Computed values

Q: What does r2SCAN+rVV10 give for monoclinic KLi$_{4}$Br$_{5}$ [No. 4]?
A: The calculated band-gap energy is 5.23 eV.

Experimentally, Co2SiO4 (Fd-3m) has a density of 5.17 g/cm³ (spinel).
Q: What does r2SCAN+U give for cubic Co$_{2}$SiO$_{4}$ (cobalt orthosilicate) [No. 227]?
A: The calculated density is 5.15 g/cm3 and the E$_{hull}$ (compound itself excluded from the hull) is 25 meV atom⁻¹.

Experiment gives Rb2TaCl6 (phase not stated) a formation enthalpy of -1669 kJ/mol (single crystal, 298 K).
Task: estimate the r2SCAN+rVV10 result for tetragonal Rb$_{2}$TaCl$_{6}$ [No. 139].
Answer: ΔH$_{f}$ -2.00 eV atom⁻¹

Task: estimate the DFT (r2SCAN) result for orthorhombic copper monotelluride.
Answer: magnetic moment per atom 0.00 μ_B/atom

Task: estimate the hybrid DFT (HSE06) result for monoclinic NbReO$_{6}$ [No. 11].
Answer: calculated band-gap energy 3.86 eV

Task: estimate the DFT (PBE) result for monoclinic Rb$_{2}$WSe$_{4}$ (rubidium tetraselenotungstate) [No. 12].
Answer: ΔH$_{f}$ -0.82 eV atom⁻¹

Task: estimate the DFT (PBE) result for cubic VAu$_{3}$ [No. 221].
Answer: maximum on-site magnetic moment 2.62 μB, magnetization 0.00 T, magnitude of the spin polarisation P at the Fermi energy 0.0 % and energy of the lowest non-ferromagnetic order relative to the ferromagnetic state -20 meV per magnetic atom

Task: estimate the DFT (r2SCAN) result for hexagonal Rb$_{2}$OsO$_{4}$ [No. 193].
Answer: calculated density 5.65 g/cm3, E$_{hull}$ (compound itself excluded from the hull) -46 meV atom⁻¹ and cohesion energy 4.55 eV atom⁻¹

Q: What does DFT (r2SCAN) give for cubic ScTaReIr [No. 216]?
A: The magnetic moment per atom is 0.00 μ_B/atom.

Q: What does r2SCANh give for orthorhombic BaHgO$_{2}$ [No. 58]?
A: The calculated lowest direct bandgap is 4.16 eV and the calculated density is 7.33 g/cm3.

Task: estimate the DFT (PBE) result for tetragonal Li$_{2}$(BF$_{4}$)F [No. 141].
Answer: magnetic moment per atom 0.00 μ_B/atom

Q: What does DFT (PBE) give for orthorhombic SiNH [No. 29]?
A: The cell volume per atom is 14.2 A^3/atom.

Q: What does r2SCAN+U give for monoclinic KCuMnF$_{6}$ [No. 15]?
A: The maximum on-site magnetic moment is 3.24 μB, the magnetization is 0.00 T and the energy of the lowest non-ferromagnetic order relative to the ferromagnetic state is -31 meV per magnetic atom.

Task: estimate the rev-vdW-DF2 result for trigonal LiBa$_{2}$Ca$_{2}$N$_{3}$ [No. 156].
Answer: ΔH$_{f}$ -0.68 eV atom⁻¹

Q: What does DFT (r2SCAN) give for tetragonal Nd$_{3}$Ru$_{4}$Os$_{2}$P$_{6}$ [No. 119]?
A: The shear modulus is 67 GPa and the elastic modulus is 166 GPa.

Task: estimate the r2SCAN+rVV10 result for rhombohedral Co$_{2}$HfTaTe$_{2}$ [No. 160].
Answer: cell volume per atom 21.7 A^3/atom

Task: estimate the DFT (r2SCAN) result for rhombohedral ThU$_{2}$CO$_{4}$ [No. 166].
Answer: calculated density 10.99 g/cm3 and cohesion energy 7.43 eV atom⁻¹

Q: What does r2SCAN0 give for B2O3 [P61]?
A: The magnetic moment per atom is 0.00 μ_B/atom.

Task: estimate the DFT (r2SCAN) result for hexagonal U$_{2}$NiBe$_{3}$ [No. 194].
Answer: calculated band-gap energy 0.00 eV

Task: estimate the hybrid DFT (HSE06) result for hexagonal ScAlN$_{2}$ [No. 186].
Answer: calculated band-gap energy 4.19 eV

Task: estimate the DFT (r2SCAN) result for trigonal V$_{3}$WAl$_{2}$C$_{2}$ [No. 156].
Answer: calculated density 7.06 g/cm3, E$_{hull}$ (compound itself excluded from the hull) 44 meV atom⁻¹, cohesion energy 6.01 eV atom⁻¹ and DOS at E$_{F}$ 0.53 per eV per atom

Q: What does DFT (r2SCAN) give for monoclinic Li$_{2}$Cd$_{2}$O$_{3}$ [No. 12]?
A: The calculated density is 5.77 g/cm3, the E$_{hull}$ (compound itself excluded from the hull) is 55 meV atom⁻¹ and the cohesion energy is 3.49 eV atom⁻¹.

Q: What does DFT (PBE) give for monoclinic Li$_{9}$Al [No. 12]?
A: The ΔH$_{f}$ is -0.04 eV atom⁻¹.

Q: What does r2SCANh give for trigonal Ca$_{6}$N$_{3}$IF$_{2}$ [No. 164]?
A: The magnetic moment per atom is 0.00 μ_B/atom.